Calculated properties

Calculations on Cs2Pr2ThTe6 (C2/m) with r²SCAN+rVV10 yield a me* (DOS) of 1.4 m_e, an effective density of states in the conduction band at 300 K of 4e+19 cm⁻³, an energy separation between the two lowest conduction bands of 0.15 eV, a valence-band hole effective mass of 0.79 m_e, a hole density-of-states effective mass of 1.8 m_e and an effective density of states for holes at T = 300 K of 5.9e+19 cm⁻³.